Simulation summary

Ti4MoTe4 (I4/m) by r2SCAN -> bulk modulus K 43 GPa